Compound, System, Method, Remark, Result
rutile phase of TiO2, "(110) film at -1% biaxial strain, space group Imma, the ideal rutile cell's axes a ≤ b, single domain at 0 K and fixed strain", PBEsol, the same calculation in r2SCAN+rVV10 missed its lab check; undoped rutile TiO2 comes out much too soft, lowest principal static dielectric constant 111; middle principal value of the diagonalised static permittivity tensor 171; highest principal value of the static permittivity tensor 280
perovskite SrHfO3 with 1 Sc for Hf and 1 Ta for Hf in 8 formula units, "lowest arrangement found, stress-free, space group P-1, pseudocubic axes a ≤ b ≤ c, single domain at 0 K and fixed strain", PBEsol, the same calculation in r2SCAN+rVV10 missed its lab check, lowest principal static dielectric constant 30.7; middle principal value of the diagonalised static permittivity tensor 32.2; highest principal value of the static permittivity tensor 35.3
perovskite-type NaTaO3, "(001) film at -3% biaxial strain, space group Pna21, pseudocubic axes a ≤ b, single domain at 0 K and fixed strain", LDA, "the same calculation in r2SCAN+rVV10 missed its lab check; the cell is polar, so this may be a frozen ferroelectric's response; the soft mode is very sensitive to the pseudopotentials", lowest principal static dielectric constant 48.1; middle principal value of the diagonalised static permittivity tensor 51.7; highest principal value of the static permittivity tensor 202
rutile TiO2 supercell (24 formula units) containing 1 oxygen vacancy and 2 Al substituting for Ti, "lowest arrangement found, stress-free, space group Amm2, the ideal rutile cell's axes a ≤ b, single domain at 0 K and fixed strain", r2SCAN+rVV10 with PBEsol's Born charges and ε∞, "this method missed its lab check; functionals disagree over twofold along one direction; functionals disagree on whether it's polar; the cell is polar, so this may be a frozen ferroelectric's response; undoped rutile TiO2 comes out much too soft", lowest principal static dielectric constant 115; middle principal value of the diagonalised static permittivity tensor 142; highest principal value of the static permittivity tensor 399
rutile phase of TiO2, "film orientation (111), coherent with RuO2 substrate, space group Cm (No. 8), ideal rutile basis with a ≤ b, single domain, temperature 0 K, constant strain", PBEsol, the same calculation in r2SCAN+rVV10 missed its lab check; a very soft mode makes the permittivity uncertain normal to the film; its symmetry isn't settled; undoped rutile TiO2 comes out much too soft, lowest principal static dielectric constant 85.4; middle principal value of the diagonalised static permittivity tensor 185; lower bound on the highest principal static permittivity 560
perovskite-type SrTiO3, "(001) film clamped to the lattice of SrMoO3, space group Ima2, pseudocubic axes a ≤ b, single domain at 0 K and fixed strain", r2SCAN+rVV10 with PBEsol's Born charges and ε∞, "this method missed its lab check; the cell is polar, so this may be a frozen ferroelectric's response; omits the quantum motion that keeps real SrTiO3 non-polar", lowest principal static dielectric constant 49.8; middle principal value of the diagonalised static permittivity tensor 112; highest principal value of the static permittivity tensor 118
perovskite (SrHfO3)_8 cell with 2 H inserted interstitially and 1 of the Sr sites left empty, "lowest-energy config. found, stress = 0, SG Pm, pseudocubic a ≤ b ≤ c, single domain, 0 K, const. strain", LDA, the same calculation in r2SCAN+rVV10 missed its lab check, lowest principal static dielectric constant 25.0; middle principal value of the diagonalised static permittivity tensor 26.6; highest principal value of the static permittivity tensor 27.5
8-formula-unit perovskite SrHfO3 cell containing 1 Sc in place of Hf and 1 H on interstitial sites, "lowest-energy configuration found, zero stress, space group P1, pseudocubic axes a ≤ b ≤ c, single-domain response at 0 K and constant strain", r2SCAN+rVV10 with PBEsol's Born charges and ε∞, this method missed its lab check, lowest principal static dielectric constant 23.2; middle principal value of the diagonalised static permittivity tensor 26.7; highest principal value of the static permittivity tensor 28.7